Calculated properties

| formula | system | method | remark | result |
|---|---|---|---|---|
| *AlF$_{2}$ → *AlF + *F on NiAl(100) (Al-terminated) | - | harmonic transition-state theory on rev-vdW-DF2 | this method missed its lab check on barriers | log10(k$_{f}$/s⁻¹) at 200 °C 8.7; log10(k$_{f}$/s⁻¹) at 300 °C 9.4; log10(k$_{f}$/s⁻¹) at 400 °C 10.0; log10 of the site-normalized backward rate constant in s⁻¹ at unit coverages, 300 °C 5.9 |
| the reaction Al(CH3CH(CH2)CH3)2(iPr-amd)* → Al(CH3CH(CH2)CH3)(iPr-amd)* + CH3CH(CH2)CH3* on Al-terminated Ni2Al3(10-11) | iPr-amd: N,N'-diisopropylacetamidinate | harmonic transition-state theory on rev-vdW-DF2 | this method missed its lab check on barriers | log10(k$_{f}$/s⁻¹) at 200 °C 6.2; log10(k$_{f}$/s⁻¹) at 300 °C 7.4; log10(k$_{f}$/s⁻¹) at 400 °C 8.2; log10 of the site-normalized backward rate constant in s⁻¹ at unit coverages, 300 °C -4.8; log10 γ at 300 °C, γ = reaction probability per gas-surface collision -0.6 |
| surface reaction AlI$_{3}$* + CuCl* → AlClI$_{3}$* + Cu* on an Al/Cu-terminated θ-CuAl$_{2}$(101) slab | - | harmonic transition-state theory on optB88-vdW//rev-vdW-DF2 | the same calculation in rev-vdW-DF2 missed its lab check on barriers; the path's real top is probably higher; only an estimate, as no saddle converged; further bonds break past the saddle | log10(k$_{f}$/s⁻¹) at 200 °C, per site at unit coverages 7.0; log10(k$_{f}$/s⁻¹) at 300 °C, per site at unit coverages 7.9; log10(k$_{f}$/s⁻¹) at 400 °C, per site at unit coverages 8.4; log10 of the site-normalized backward rate constant in s⁻¹ at unit coverages, 300 °C 11.9 |
| F elimination from adsorbed PtF$_{6}$ to adsorbed PtF$_{5}$ on Si-terminated PtSi(011) (lattice axes b < a < c) carrying 2.5 H/nm² | periodic surface cell of 1.58 square nanometres | harmonic transition-state theory on r2SCAN+rVV10//rev-vdW-DF2 | the same calculation in rev-vdW-DF2 missed its lab check on clean surfaces' barriers; it may split as it lands; may be too fast, as any rise to the separated fragments isn't counted; further bonds break past the saddle | log10(k$_{f}$/s⁻¹) at 200 °C 12.0; log10(k$_{f}$/s⁻¹) at 300 °C 12.2; log10(k$_{f}$/s⁻¹) at 400 °C 12.3 |